{"compound": "KNiPO4·H2O", "space_group": "Pmn21", "system": "(010) surface, ending in K over O, from the bulk band edges", "method": "HSE06", "electron affinity χ [eV]": -0.05}
{"compound": "Ba4CoNbO8", "space_group": "Cmmm", "system": "(111)-oriented surface, outermost layer O, subsurface 2 Ba, from the bulk band edges", "method": "r²SCAN+U", "electron affinity χ [eV]": 1.90}